Crystal  Case  Functional  Remark  Result
hexagonal La$_{2}$O$_{3}$  cobalt on the lanthanum site, charge +3, spin 5/2, about Cs symmetry, nucleus: O with 1 Co at 1.80 Å and 3 La at 2.59 to 2.75 Å, 1.8 Å from the atom with the most spin, mean of 2 alike  r2SCAN on HSE06 geometries  a lower, rearranged state exists  ¹⁷O quadrupole coupling constant 1.85 MHz; Voronoi atomic spin population ρ 0.450 electrons
interstitial H near the interface of Al2O3 on cation-terminated In0.5Ga0.5As(001)  0.4 Å into the amorphous Al2O3 from interface 1, the upper cation-terminated (001) face of In0.5Ga0.5As against Al2O3, bonded to 1 O at charge +1, bonded to 1 In at charge -1  HSE06  one site in one model; the H stays a proton, with its electrons on the stack's own atoms; a charge may be bound only by the small cell; this method missed its lab check  115In isotropic hyperfine interaction at the main spin-bearing atom, charge state 0 5453.0 MHz